Simulation summary

* amorphous InGaZnO4 with a low mass density of 5.53 g cm⁻³, Zn atom (neighbours O at 1.89, 1.95, 2.01 and 2.02 Å; nearest metal In at 2.93 Å), sample 8, generated by quenching, no defect introduced: HSE06 ΔSCF on r2SCAN geometries (remark: not checked against measurements; a learned potential made the glass) Zn 2p XPS binding energy shift vs. the mean over Zn atoms in the defect-free film -0.39 eV